Calculated properties

Within MACE-MPA-0 (machine-learned potential), Cu₂In (Fd3̄m) is found to have a formation energy of -0.01 eV per atom. As measured, Cu2In (η, P63/mmc) has a formation enthalpy of -24 kJ/mol.

Within GGA-PBEsol, TiNbN₂ (Pmm2) is found to have a formation energy of -1.44 eV per atom.

Within DFT-LDA, Ca₂CdAl₇ (P4mm) is found to have a formation energy of -0.24 eV per atom.

Within GGA-PBEsol, HfZrCr3Mo (R3m) is found to have a formation energy of -0.07 eV per atom.

SrSnF₆ (Fm3̄m) was studied in GGA-PBEsol, where its formation energy equals -3.09 eV per atom.

Within DFT-LDA, GeSbTe₃ (R3m) is found to have a formation energy of -0.07 eV per atom.

CsAgAu2Se2 (C2/m) was studied in DFT-LDA, where its formation energy equals -0.38 eV per atom.

Within r2SCAN+SOC, Y₃AuAl₃Si₂ (P6̄2m) is found to have a formation energy of -0.78 eV per atom.